{"compound": "W2SeTe3", "system": "sheet", "method": "LDA", "remark": "doubtful", "conduction band minimum below the vacuum level [eV]": 4.0}
{"compound": "BN", "system": "two-dimensional structure, +2% equibiaxial in-plane strain", "method": "LDA", "conduction band minimum below the vacuum level [eV]": 1.8}
{"compound": "Bi3SbTe6", "system": "two-dimensional structure, +2% uniaxial strain along the shortest lattice vector", "method": "HSE06@PBE", "conduction band minimum below the vacuum level [eV]": 4.4}
{"compound": "SnSe", "system": "sheet, +4.8% biaxial strain in its plane", "method": "r2SCAN", "conduction band minimum below the vacuum level [eV]": 3.4}
{"compound": "MgCl2", "system": "two-dimensional structure", "method": "r2SCAN", "conduction band minimum below the vacuum level [eV]": 1.6}
{"compound": "SnPtS2Se2", "system": "sheet", "method": "LDA", "conduction band minimum below the vacuum level [eV]": 5.0}
{"compound": "AlN", "system": "two-dimensional structure", "method": "PW91", "conduction band minimum below the vacuum level [eV]": 2.5}
{"compound": "ZnCd2Cl6", "system": "two-dimensional structure", "method": "r2SCAN+D3(BJ)", "conduction band minimum below the vacuum level [eV]": 3.1}
{"compound": "CoCl2", "system": "sheet, +3.6% biaxial strain in its plane", "method": "HSE06", "conduction band minimum below the vacuum level [eV]": 4.1}
{"compound": "ScBCO", "system": "two-dimensional structure, lattice parameters set to InBCO values", "method": "PBE", "remark": "doubtful", "conduction band minimum below the vacuum level [eV]": 4.4}
{"compound": "SnGeSb4Te8", "system": "two-dimensional structure, +1% uniaxial strain along the shortest lattice vector", "method": "HSE03", "conduction band minimum below the vacuum level [eV]": 4.3}
{"compound": "Bi2S3", "system": "sheet", "method": "PBE", "conduction band minimum below the vacuum level [eV]": 5.4}
{"compound": "ZrSnN2Cl2", "system": "sheet, -2% biaxial strain in its plane", "method": "PBEsol", "conduction band minimum below the vacuum level [eV]": 5.5}
{"compound": "GeS2", "system": "two-dimensional structure, uniaxial strain ε_yy = +1.5%, y in-plane and ⊥ shortest lattice vector", "method": "HSE06@PBE", "conduction band minimum below the vacuum level [eV]": 3.9}
{"compound": "Sn3ZnO4", "system": "sheet, +4.5% biaxial strain in its plane", "method": "HSE06@PBE", "remark": "doubtful", "conduction band minimum below the vacuum level [eV]": 2.5}
{"compound": "MoWTe4", "system": "two-dimensional structure, -2.4% equibiaxial in-plane strain", "method": "HSE06@PBE", "conduction band minimum below the vacuum level [eV]": 3.2}